Computed values

Compound; Space group; System; Theory; Result
InSb3S6; #11; atomically thin sheet, 2-layer; rVV10; "average nearest-neighbor distance 2.560 Å; distance between the outermost atomic planes 21.22 Å"
AlB5N6; #5; (100) surface, 4.0 Å thick film; TASK; ionization potential (IP) 6.61 eV
Mg2AuAg; #225; (110) surface, 13.9 Å thick film; DFT-HSE06; vacuum work function 4.10 eV
Ag2CdSnS2Se2; P1; -; PET-OMAD-S (machine-learned potential); elastic Debye temperature θD 179.1 K